First-principles data

Calculations on cyclo[CH2CH2CH2CHCH](ads) → cyclo[CH2CH2CHCHCH](ads) + H(ads) over Al-terminated Al3Ti (110) with harmonic transition-state theory on RPBE//rev-vdW-DF2 yield a log10 of the reactive sticking coefficient at 300 °C of -16.0.
With r²SCAN+rVV10, we obtain for a surface O atom (bonded to 3 Hf; 2.5 Å below the adsorbate-free surface's top heavy atom) beside reacted H2O (split into OH (on Hf) and H (on O)) on bare, unpassivated (001) surface of the monoclinic polymorph of HfO2 (θ = 0.95 nm⁻²) (remark: the surface is metastable, as it has a lower form; other products may be lower) a minimum bond distance r_min(O–Hf) of 2.08 Å and a d_max(O–Hf) of 2.32 Å.
Calculations on the (10-10) 180° domain wall in wurtzite Al0.926Sc0.037Y0.037N (IDB* (zigzag) domain wall, one random supercell of 216 sites, no configurational averaging) with r²SCAN on r²SCAN+rVV10 geometries (remark: not checked against measurements) yield a domain wall energy density of 209 mJ/m² and an average domain wall migration barrier per unit area for a one-step advance of a flat wall of 522 mJ/m².
Calculations on the reaction cyclo[CCCHCHCH]* → CHCHCHCC* on Si-terminated NbSi2(10-12) with rev-vdW-DF2 yield a breaking C–C bond length in the transition state of 2.32 Å, a transition-state imaginary-mode wavenumber with immobile slab atoms, sign dropped of 328 cm^-1, a Q_ads^TS (Bader, net) of -2.58 e and a ΔZPE‡ (forward) of -0.12 eV.